First-principles data

formula & case & method & remark & segregation energy from an interstitial site in bulk RhAl (negative if bound) [eV] \\
\hline
interstitial N at the Σ5 (310)[001] symmetric tilt grain boundary in CsCl-type RhAl & most stable interstitial site, one solute atom per 0.84 nm² & r2SCAN & not checked against measurements & -2.75 \\